## BiSbGa2Te6, two-dimensional structure, isotropic in-plane strain of +6%
HSE06@PBE results
theoretical smallest direct gap: 1.189 eV

## Mg3ZnO4 (Pm-3m, no. 221)
DFT-PBEsol results
theoretical smallest direct gap: 3.356 eV

## GeSi3 (Pmn2_1, no. 31), under biaxial strain of +1.5% in the (001) plane
DFT-PBE results
theoretical smallest direct gap: 0.413 eV

## GaAl3P2As2 (Pm, no. 6), uniaxially strained by +2.4% along [001]
GW (G₀W₀@PBE) results
theoretical smallest direct gap: 2.001 eV

## β-sodium disulfide
DFT-r2SCAN results
theoretical smallest direct gap: 1.652 eV

## TiSnSi2O8 (C2), on the lattice of SnSi2GeO8
PBE0 results
theoretical smallest direct gap: 6.174 eV

## rock-salt InN (Fm-3m)
DFT-HSE06 results
theoretical smallest direct gap: 1.787 eV
experiment: InN (wurtzite, P63mc): band gap 0.7 eV (298 K, approximate)

## Ga2CS (R3m, no. 160), uniaxially strained by -2% along [0001]
HSE06@PBE results
theoretical smallest direct gap: 2.157 eV